| Formula | Theory | Remark | Segregation energy from the energetically most favorable site in bulk rhodium (negative if exothermic) [eV] |
|---|---|---|---|
| GB diffusion of S in the Σ5 (210)[001] symmetric tilt GB of fcc Rh | r²SCAN | this method missed its lab check | -1.80 |